## MoNbSi4 (P2, no. 3)
r2SCAN meta-GGA results
D(EF): 0.28 per eV per atom

## Hf4BTe5 (C2/m)
r2SCAN+rVV10 results
D(EF): 0.32 per eV per atom

## Hf2Fe2Co5 (Fmmm)
r2SCAN meta-GGA results
D(EF): 0.67 per eV per atom

## Sc6Pd5Cu (Immm)
r2SCAN meta-GGA results
D(EF): 0.66 per eV per atom

## Sn2GaY (P4/mmm, no. 123)
r2SCAN meta-GGA results
D(EF): 0.35 per eV per atom

## Al4Ga2Hf3 (C2/m, no. 12)
r2SCAN meta-GGA results
D(EF): 0.24 per eV per atom

## Sn4TeSe3 (Pm, no. 6)
r2SCAN+rVV10 results
D(EF): 0.006 per eV per atom

## Ni2Rh5Ir2 (P-1)
r2SCAN meta-GGA results
D(EF): 1.20 per eV per atom

## ZnPt2Ca (R-3m, no. 166)
r2SCAN meta-GGA results
D(EF): 0.33 per eV per atom

## Ni4LaSi (Cmmm, no. 65)
r2SCAN meta-GGA results
D(EF): 0.64 per eV per atom

## AuNdAs2 (Pnma, no. 62)
r2SCAN meta-GGA results
D(EF): 0.11 per eV per atom

## LuRhSn (P-62m)
r2SCAN meta-GGA results
D(EF): 0.53 per eV per atom